| Formula | Space group | System | Functional | Remark | Result |
|---|---|---|---|---|---|
| Sr2AlNbO6 | I4/m, no. 87 | -1.2% uniaxial deformation along [110] | r2SCAN meta-GGA | doubtful | lowest optical phonon at the zone centre (negative if imaginary) 20.70 cm⁻¹; mean electronic relative permittivity 4.237; long-wavelength refractive index (mean over directions) 2.058 |
| hcp Au | P63/mmc | -0.5% uniaxial strain along [11-20] | HSE12s | doubtful: the k-mesh, or the interpolation on it, may be too coarse | lowest optical phonon at the zone centre (negative if imaginary) 47.48 cm⁻¹ |
| Mg4ZnCdS6 | C2/m, no. 12 | - | r2SCAN meta-GGA | - | lowest optical phonon at the zone centre (negative if imaginary) 63.15 cm⁻¹; mean electronic relative permittivity 5.741; long-wavelength refractive index (mean over directions) 2.396 |
| Cs2RbInI4 | P2/m, no. 10 | - | GGA-PBEsol | - | lowest optical phonon at the zone centre (negative if imaginary) 17.51 cm⁻¹; mean electronic relative permittivity 3.551; long-wavelength refractive index (mean over directions) 1.885 |
| BaTiAs2 | P63/mmc | - | PET-OMat-S (machine-learned potential) | - | lowest optical phonon at the zone centre (negative if imaginary) 62.42 cm⁻¹ |
| Ni4Zn3Al | I4/mmm | at 7.5 GPa | r2SCAN meta-GGA | - | lowest optical phonon at the zone centre (negative if imaginary) 176.4 cm⁻¹ |
| La3AlO | Pm-3m, no. 221 | +2.25% shear, axes [110] and [001] | PET-MAD-S 1.6 (machine-learned potential) | - | lowest optical phonon at the zone centre (negative if imaginary) 70.34 cm⁻¹ |
| Mg3BN3 | P4/mmm, no. 123 | - | GGA-PBEsol | - | lowest optical phonon at the zone centre (negative if imaginary) 145.4 cm⁻¹; mean lattice thermal conductivity at 300 K 16.14 W/(m K); lattice thermal conductivity across the c axis at 300 K 18.55 W/(m K); lattice thermal conductivity along the c axis at 300 K 11.32 W/(m K); mean lattice thermal conductivity at 300 K with a single isotope of each element 16.61 W/(m K) |
| YCo3B2 | P6/mmm, no. 191 | at p = 15 GPa | r2SCAN meta-GGA | - | lowest optical phonon at the zone centre (negative if imaginary) 181.4 cm⁻¹ |
| In4Cu4BiSb3 | P-43m, no. 215 | - | r2SCAN meta-GGA | - | lowest optical phonon at the zone centre (negative if imaginary) 51.55 cm⁻¹ |
| ordered GaTe0.125Se0.875 | P3m1, no. 156 | - | PET-MAD-S 1.6+D3(BJ) (machine-learned potential) | - | lowest optical phonon at the zone centre (negative if imaginary) 12.25 cm⁻¹ |
| InAl2P3 | Imm2 | at 2 GPa | GGA-PBEsol | - | lowest optical phonon at the zone centre (negative if imaginary) 84.95 cm⁻¹; mean lattice thermal conductivity at 300 K 28.69 W/(m K); mean lattice thermal conductivity at 300 K with a single isotope of each element 28.74 W/(m K) |